DFT results

1. hexagonal Ga2RuSc6(10-10) in P-62m, hexagonal, 19.8 Å slab: r2SCAN meta-GGA specific surface energy 1.35 J m-2
2. Ca2Ga5Al3 in P-4m2, neutral Ca vacancy, 30-atom cell, from the pure elements: GGA-PBEsol defect formation enthalpy ΔHf 2.40 eV